Computed values

Crystal  Space group  System  Functional  Remark  Result
LaPtNi<sub>4</sub>  Cmmm  -  MACE-MPA-0 (machine-learned potential)  -  V/N 15.3 A^3/atom
FePd<sub>9</sub>Ag<sub>2</sub>  P4/mmm  neutral Fe-on-Ag antisite, 24-atom supercell, referenced to the pure elements  MACE-MPA-0 (machine-learned potential)  -  formation energy E<sub>f</sub> -0.16 eV
NiSeO<sub>3</sub>  Pnma  (100) surface, 8.8 Å thick  PBEsol  not the ground state  surface energy σ 0.56 J m-2
Zr3V3C  Fd-3m  Sn substituting for V (site 2 of 2), 1 in 12  HSE06  -  D(E) averaged from about 0.4 eV below to about 0.4 eV above E<sub>F</sub> 0.769 states/eV per atom
U<sub>2</sub>N<sub>2</sub>ICl  P4mm  -  SevenNet-l3i5 (machine-learned potential)  -  V/N 23.1 A^3/atom
ZnGa<sub>2</sub>Se<sub>3</sub>Te  C2  -  PET-OMat-S (machine-learned potential)  -  Voigt–Reuss–Hill shear modulus 22.60 GPa; Young's modulus (Voigt–Reuss–Hill average) 55.71 GPa; highest phonon frequency at q = 0 for the cell used in the calculation 235.2 cm⁻¹; Poisson's ratio ν<sub>H</sub> in the Hill approximation 0.233; longitudinal acoustic velocity (polycrystalline average) 3.586 km s⁻¹; transverse sound velocity v<sub>t</sub> of the polycrystalline aggregate 2.116 km s⁻¹
InGaAl4As6  Cm  -  PBEsol  -  E<sub>form</sub> -0.36 eV/atom
Zr<sub>2</sub>Sn  I4/mcm  (101) surface, 6.6 Å thick  optB88-vdW  -  E<sub>vac</sub> − E<sub>F</sub> 3.37 eV
BaLa5Sb6  C2/m  K substituting for La (site 3 of 3), 1 in 15  SG4  -  D(E) averaged from about 0.4 eV below to about 0.4 eV above E<sub>F</sub> 0.628 states/eV per atom
Cs2TcFCl5  I4mm  -  PBEsol  -  V/N 28.0 A^3/atom
Hf<sub>2</sub>Nb<sub>2</sub>CN<sub>3</sub>  P4/mmm  neutral Hf-on-Nb antisite, periodic cell with 32 atoms  r²SCAN+SOC  -  D(E) averaged from about 0.4 eV below to about 0.4 eV above E<sub>F</sub> 0.374 states/eV per atom
Cu<sub>3</sub>Al<sub>4</sub>  R-3m  (11-20) surface, 5.6 Å thick  HSE06  -  E<sub>vac</sub> − E<sub>F</sub> 4.24 eV
Pt3Ag7  Pmm2  (110) surface, 4.6 Å film  r2SCAN  -  E<sub>vac</sub> − E<sub>F</sub> 4.91 eV
Sc<sub>4</sub>AgCu<sub>2</sub>Zn  R-3m  Pt dopant on a Cu site, sublattice concentration 1/8  r²SCAN+SOC  -  substitutional energy -2.33 eV
Mn3CuAl4  P4/mmm  neutral Mn vacancy (site 2 of 2), 32-atom cell, from the pure elements  PBEsol  -  formation energy E<sub>f</sub> 1.04 eV
MnRhCoZn  F-43m  (110) surface, 8.2 Å thick  r2SCAN  -  D(E) averaged from about 0.2 eV below to about 0.2 eV above E<sub>F</sub> 0.597 states/eV per atom; spin polarisation in the vicinity of the Fermi level -30.62 %; maximum atom-resolved spin moment 4.106 μ_B
ScMn<sub>2</sub>Al<sub>4</sub>  I4/mmm  -  HSE06  -  D(E) averaged from about 0.4 eV below to about 0.4 eV above E<sub>F</sub> 0.347 states/eV per atom; spin polarisation in the vicinity of the Fermi level -30.84 %; maximum atom-resolved spin moment 3.523 μ_B
Ru5Pt2  Immm  (010) surface, 5.7 Å film  r2SCAN  -  D(E) averaged from about 0.2 eV below to about 0.2 eV above E<sub>F</sub> 1.224 states/eV per atom
Mn2Co8Al3In3  Pm  -  HSE06  -  D(E) averaged from about 0.4 eV below to about 0.4 eV above E<sub>F</sub> 0.350 states/eV per atom; spin polarisation in the vicinity of the Fermi level -29.04 %; maximum atom-resolved spin moment 3.810 μ_B
CdHg3Te4  I-42m  -  PBEsol  -  E<sub>form</sub> -0.20 eV/atom
BiNbO<sub>4</sub>  C2/c  Mo dopant on a Nb site, sublattice concentration 1/4  r2SCAN  -  total spin moment per cell 1 μ_B
Sc<sub>3</sub>AlSe<sub>4</sub>Te<sub>2</sub>  C2  -  PBEsol  -  hole eff. mass (directional harmonic avg.) 0.240 mₑ; Voigt–Reuss–Hill shear modulus 27.17 GPa; Young's modulus (Voigt–Reuss–Hill average) 67.97 GPa; highest phonon frequency at q = 0 for the cell used in the calculation 298.7 cm⁻¹; mixing energy relative to Sc<sub>2</sub>Se<sub>2</sub>Te and Al<sub>2</sub>Se<sub>2</sub>Te in the Immm structure 23.05 meV/atom; Poisson's ratio ν<sub>H</sub> in the Hill approximation 0.251
K<sub>3</sub>NaAu<sub>2</sub>Sb<sub>2</sub>  Pm  Hg dopant on an Au site, sublattice concentration 1/8  rev-vdW-DF2  doubtful: it includes the strain energy of another functional's geometry  substitutional energy 0.73 eV
BaCuSi  P-6m2  (11-20) surface, 12.3 Å thick  r2SCAN  -  D(E) averaged from about 0.2 eV below to about 0.2 eV above E<sub>F</sub> 0.829 states/eV per atom